Computed values

*Mo(NH)Cl + *H → *Mo(NH) + *HCl over Mo/N-terminated β-phase Mo2N(001); RPBE//rev-vdW-DF2 (remark: the program warned about an electronic state; probably too high; only an estimate, as no saddle converged); transition-state energy relative to the separately adsorbed reactants: 2.89 eV
gaseous Hf(OMe)4⁺, doublet, cation of: tetramethoxohafnium; ωB97X-D3(BJ); ZPE: 4.472 eV
EtCp/CoSi(100) (Co/Si-terminated), 1.17 nm² cell; rev-vdW-DF2 (remark: not checked against measurements); average formation energy per adsorbed species at 0.9 per square nanometre, relative to CH4 and H2 in the gas phase: 5.58 eV; average formation energy per adsorbed species at 1.7 per square nanometre, relative to CH4 and H2 in the gas phase: 5.59 eV; average formation energy per adsorbed species at 2.6 per square nanometre, relative to CH4 and H2 in the gas phase: 5.99 eV; average formation energy per adsorbed species at 3.4 per square nanometre, relative to CH4 and H2 in the gas phase: 6.17 eV; average formation energy per adsorbed species at 4.3 per square nanometre, relative to CH4 and H2 in the gas phase: 6.55 eV; average formation energy per adsorbed species at 5.1 per square nanometre, relative to CH4 and H2 in the gas phase: 6.87 eV
amorphous In-Ga oxide (In:Ga = 1:5), Ga atom (bonded to 4 O; 3.80 Å from the defect) at an O vacancy (charge +2; the missing O was bonded to 1 In and 2 Ga; nearest metals Ga at 2.0 Å, In at 2.4 Å, Ga at 2.5 Å, Ga at 3.4 Å and Ga at 3.7 Å); HSE06 on r²SCAN geometries (remark: such values missed their lab check; a learned potential made the glass; the structure isn't a minimum in HSE06; includes a lasting rearrangement of the glass); ⁷¹Ga quadrupolar coupling constant C_Q: 28.6 MHz
Ir4MgBa2Ge4 (Cmcm), r2SCAN structure, axes b < a < c; LAK; areal ballistic conductance for transport normal to the (001) plane: 0.276 ×10¹⁵ S/m²; areal ballistic conductance for transport normal to the (100) plane: 0.264 ×10¹⁵ S/m²; areal ballistic conductance for transport normal to the (010) plane: 0.0826 ×10¹⁵ S/m²; areal ballistic conductance for transport normal to the (110) plane: 0.159 ×10¹⁵ S/m²; areal ballistic conductance for transport normal to the (101) plane: 0.272 ×10¹⁵ S/m²; areal ballistic conductance for transport normal to the (011) plane: 0.161 ×10¹⁵ S/m²
hydroxylated α-cristobalite SiO2(101) (single silanols, 4.9 OH/nm²), band of the bend of CH bonded to two C and Hf (mixed with the rock of CH3 bonded to N; the 2nd highest in wavenumber of 5 such; 2 modes per cell) at the reacting site before the step O-Hf(C5H5)(NMe2)2* → O-HfH(C5H5)(NMe2)* + MeN=CH2 (earlier: HfCp(NMe2)3 binds at O-H and loses NMe2 as HNMe2), 1.6 nm² cell; r²SCAN+rVV10 (remark: not checked against measurements); out-of-plane IR intensity per cell: 2.4 km/mol
H abstraction from N2H4* forming NH2NH* and H* on Ru(0001) functionalized with 2.5 acac per nm², 1.59 nm² cell, acac: acetylacetonate; optB88-vdW//rev-vdW-DF2 (remark: the same calculation in rev-vdW-DF2 missed its lab check on clean surfaces' barriers; the barrier may be too high, as the path starts above the reactants' lowest state; any barrier to entering the layer is left out); TS energy vs. gas-phase reactant: -1.03 eV
Rh (Fm-3m), free-standing 0.67 nm thick (110) film, 5 atomic layers, with 9.8 F atoms/nm² adsorbed in an ordered layer on the top face, 300 K, current along [1-10], by projection on atomic spheres; r2SCAN (remark: magnetic here, unlike the bulk, perhaps spuriously; functionals differ widely on its moments); relative contribution of adsorbed fluorine to the ballistic conductance: 2.3 %; ballistic conductance projected onto layer 1 from the top, normalized to the total: 20.8 %; ballistic conductance projected onto layer 2 from the top, normalized to the total: 24.5 %; ballistic conductance projected onto layer 3 from the top, normalized to the total: 16.8 %; ballistic conductance projected onto layer 4 from the top, normalized to the total: 18.6 %; ballistic conductance projected onto layer 5 from the top, normalized to the total: 17.0 %
gaseous Mo(vinyl)F5, name: pentafluoro(vinyl)molybdenum; ωB97M-V//ωB97X-D3(BJ) (remark: not checked against measurements); vertical IP: 11.16 eV; adiabatic ionization energy (AIE) including structural rearrangement of the cation: 8.15 eV; vertical first electron affinity: 3.19 eV; EA (adiabatic): 3.82 eV; anion VDE: 4.29 eV
dissociation of Bi(SH)3⁺ into Bi(SH)2 and SH⁺ in the gas phase; ωB97M-V//ωB97X-D3(BJ) (remark: not checked against measurements); dissociation energy at 0 K: 4.10 eV
Ag-doped Σ3 (112)[1-10] symmetric tilt grain boundary in bcc Mo, one solute atom per 0.73 nm²; RPBE (remark: only its sign in r2SCAN was checked against measurements); Rice-Wang change in cleavage work per impurity atom (negative when embrittling), impurity at its minimum-energy site on either cleaved surface: -1.98 eV
an isolated pair of neutral N and Tc atoms, lowest electronic state found, head-on collision, by centre-of-mass energy; scalar-relativistic r²SCAN (remark: not checked against measurements); distance of closest approach r0 at E = 1000 eV: 0.421 Å; distance of closest approach r0 at E = 3000 eV: 0.2736 Å
Ni2Si (Pnma), Ni-Si divacancy; r2SCAN (remark: not checked against measurements; a lower path may exist); saddle-point volume minus initial-state volume for a jump along b: 1.0 Å^3; Vineyard prefactor for migration along b: 5.3 THz; modulus of the imaginary phonon frequency at the saddle-point configuration, jump along [010]: 1.9 THz
slab model of the monoclinic HfO2 (100) surface (P21/c, free-standing, 6 cation layers), with 3 H2O taken up on each face per 27 Å² cell; one-shot HSE06 on r²SCAN+rVV10 orbitals and geometries (remark: the same calculation in r2SCAN+rVV10 missed its lab check); surface energy per unit area (mean of both faces, relative to the crystal and free H2O at 0 K): -0.2 J m⁻²; average adsorption energy E_ads per H2O molecule, referenced to the clean slab (negative if favourable): -1.162 eV
Zn(C2H5)(acac) adsorbed on Cu(111), acac: acetylacetonate; rev-vdW-DF2 (remark: this method missed its lab check on binding energies); harmonic Gibbs free energy of adsorption at 10 Pa and 200 °C: 0.18 eV; harmonic Gibbs free energy of adsorption at 10 Pa and 300 °C: 0.46 eV; harmonic Gibbs free energy of adsorption at 10 Pa and 400 °C: 0.73 eV
In at the Cu/rock-salt TaN coincidence interface (Cu(111) ∥ TaN(111), Ta-terminated), one solute atom per 0.72 nm², matched at 13:9 surface cells, rotated by 13.9°, TaN strained by -2.3% and -2.3%; r2SCAN (remark: not checked against measurements; an idealized interface, with no sites tried inside the TaN; the partner has distorted; the conductor would break within itself first); free-surface segregation energy of a solute from a substitutional site in bulk Cu to the Cu fracture surface (negative if bound): -1.24 eV
theta-Al2O3, vacant Al site, charge -1, spin 1, on the Al site with 4 O at a mean 1.77 Å, about C2h symmetry; r²SCAN on HSE06 geometries; integrated spin density summed over all Al sites: -0.03 electrons; integrated spin density summed over all O sites: 2.03 electrons
amorphous HfSiO4 network, one triplet O2 molecule, at one cell's lowest site, centred 2.65 Å from the nearest atom of the undisturbed glass, closest contact O to O 2.74 Å; r²SCAN on r²SCAN+rVV10 geometries (remark: not checked against measurements; a learned potential made the glass; the search can miss sites where the gas takes an electron or reacts); ΔE_sol (free gas → dissolved state, negative if exothermic): 0.11 eV
gas-phase reaction Hf(GeH3)Cl3 → HfCl3 + GeH3; a collision-limit estimate on PBE0-D3(BJ) (remark: not checked against measurements); upper-bound log10 k(p→∞) at 200 °C, with k in s⁻¹: -9.5; upper-bound log10 k(p→∞) at 300 °C, with k in s⁻¹: -4.7; upper-bound log10 k(p→∞) at 400 °C, with k in s⁻¹: -1.3
SiCl2I* → SiCl2* + I* on the Si-terminated Mo3Si(110) surface; rev-vdW-DF2 (remark: this method missed its lab check); transition-state energy relative to the adsorbed reactant: 0.08 eV
second intermediate in the aqueous cleavage of the Si-N bond of Si(NH2)3-NH2 (a cluster model of silicon nitride) by water (helped by acetic acid), 3 further explicit waters, etchant at 1 mol/L, associative path; at this point: adduct; B3LYP-D4/C-PCM; r(Si–N_leaving): 2.073 Å; Si–O distance to the incoming group: 1.762 Å; bond angle between the newly attached and departing groups: 178 deg
reaction Ir(EtCp)(cod)* → Ir(cyclo[C(CHCH3)CHCHCHCH])(cod)* + H* on Ir(111) precovered with 1.2 (EtCp) per nm², 1.61 nm² cell, cod: 1,5-cyclooctadiene; harmonic transition-state theory on rev-vdW-DF2 (remark: this method missed its lab check on clean surfaces' barriers; the barrier may be too high, as the path starts above the reactants' lowest state; any barrier to entering the layer is left out; may be too fast, as any rise to the separated fragments isn't counted); log10 of the unblocked reaction probability per gas-surface encounter at 300 °C (no blocking by the layer): -1.2
gas-phase reaction SnMe3(tBu) → SnHMe3 + Me2C=CH2; ωB97M(2)//PBE0-D3(BJ) (remark: not checked against measurements); molar enthalpy of reaction, Δ_rH_m, at 298 K: 88.1 kJ/mol
TiO2:Mg,Ta (α-PbO2 type, 1 Mg_Ti + 2 Ta_Ti per 8 f.u.), lowest arrangement found, stress-free; LDA (remark: the same calculation in r2SCAN+rVV10 missed its lab check; these methods wrongly put other TiO2 phases below rutile; the α-PbO2-type cell's phonons weren't tested); E_rel (rutile reference): -25.5 meV per formula unit
amorphous form of InGaZnO4, Zn atom (bonded to 5 O; 3.22 Å from the defect) at interstitial H (charge -1; as H on metal; nearest metals In at 2.1 Å, In at 2.1 Å, Zn at 2.7 Å, Ga at 2.7 Å and In at 2.7 Å); LAK on r²SCAN geometries (remark: such values missed their lab check; a learned potential made the glass; usually not the lowest form at this charge); ⁶⁷Zn quadrupolar coupling constant C_Q: 16.9 MHz
TiN(100) (bare) vs. a-Si3N4 (NH2: 4.3 nm⁻², NH: 4.3 nm⁻²), initial uptake of (1-ethyl-1,4-cyclohexadiene)(ethylbenzene)ruthenium after the inhibitor butanal (100 Pa; a full layer wherever it stays), precursor at 10 Pa; transition-state theory on r²SCAN+rVV10 (no better than guessing on published processes) (remark: this method missed its lab check on sticking probabilities; first steps on ideal surfaces, not a film's selectivity; one patch of a glass that a learned potential made; the slab has a lower form; this approach missed its lab check on selectivity; uptake on Si3N4 is rough; uptake on TiN(100) may be too low); lg of the uptake rate on TiN(100) relative to that on Si3N4, at 250 °C: -34.2; lg of the uptake rate on TiN(100) relative to that on Si3N4, at 350 °C: -29.2
AlRu (Pm-3m), free-standing 1.48 nm thick (110) film, 7 atomic layers, 300 K, current along [1-10]; r2SCAN (remark: not checked against measurements; magnetic here, unlike the bulk, perhaps spuriously; functionals differ widely on its moments); ballistic Landauer conductance per width: 16.7 G₀/nm; Sharvin conductance per unit area: 0.878 ×10¹⁵ S/m²; ballistic conductance per area normalized to the bulk value: 0.645; conductivity relative to bulk at the same constant relaxation time: 0.539; majority-spin fraction of the ballistic conductance: 48 %
amorphous SiN:H network in which H makes up 20% of the atoms (Si44N62H26 cell), one N2 molecule, at one cell's lowest site, centred 2.13 Å from the nearest atom of the undisturbed glass, closest contact N to H 2.11 Å; rev-vdW-DF2 on r²SCAN+rVV10 geometries (remark: not checked against measurements; the glass is a bond-switching model; for the intact gas, which may also react with the glass); ΔE_sol (free gas → dissolved state, negative if exothermic): 0.54 eV
Pca2₁ HfO2 with 6.25% Y on cation sites, compensated by vacancies on 1.56% of O sites, (111) film at -3% biaxial strain, one quasi-random Hf30Y2O63 cell; HSE06 on r²SCAN+rVV10 geometries (remark: not checked against measurements); computed band gap (counting any defect levels): 4.8 eV
Hg2Mg (I4/mmm), r2SCAN structure; LAK + Boltzmann transport with a constant relaxation time (remark: the same calculation in r2SCAN missed its lab check on Hall coefficients for a constant mean free path; a component's sign depends on the scattering that is assumed); weak-field ordinary Hall coefficient at 295 K with the magnetic field along the a axis: -1.44 ×10⁻¹⁰ m³/C; low-field ordinary RH (295 K, H ∥ c): -2.39 ×10⁻¹⁰ m³/C; direction-averaged initial slope dρ_H/dB of the ordinary Hall resistivity at 295 K (negative if electron-like): -1.76 ×10⁻¹⁰ m³/C
fluorinated (-111) facet of m-ZrO2 carrying 18.0 F per square nanometre, reaction Zr* + F* + H2(g) → ZrH* + HF(g) at a top Zr atom (originally bonded to already come out onto the surface, 6.4 Å from its site, and has 6 F), in a rebuilt form of the surface, 1.33 nm² cell; rev-vdW-DF2//r²SCAN+rVV10 (remark: not checked against measurements; includes a rearrangement of the surface; the surface has many rebuilt forms, and lower ones may exist; the surface is metastable, as it has a lower form); energy change on ligand uptake: 2.30 eV
a-In–Ga–Zn–O with cation ratio In:Ga:Zn = 1:3:2, O atom (neighbours Ga at 1.89 Å (which has 3 O), Ga at 1.91 Å (4 O), Zn at 2.07 Å (4 O), In at 2.48 Å (6 O); 3.22 Å from the defect) at an O vacancy (charge +1; the missing O was bonded to 2 Ga and 1 Zn; nearest metals Ga at 1.7 Å, Zn at 2.9 Å, Ga at 3.0 Å, Ga at 3.1 Å and Ga at 3.3 Å); r2SCAN (remark: not checked against measurements; a learned potential made the glass; this form is never the stable one in HSE06); ¹⁷O isotropic hyperfine coupling constant: -52.5 MHz; principal ¹⁷O HFCC (smallest in magnitude): -42.6 MHz; ¹⁷O hyperfine coupling Ayy (intermediate-magnitude principal value): -42.7 MHz; principal ¹⁷O HFCC (largest in magnitude): -72.3 MHz